DFT results

According to DFT (PBEsol), BeZn3SeTe3 (Amm2, #38) has an atomic volume of 25.0 Å³ per atom.
At the DFT (r2SCAN) level, NbIrCo (P63/mmc, #194) (ε_[11-20] = +3.6%, uniaxial) shows an atomic volume of 14.0 Å³ per atom.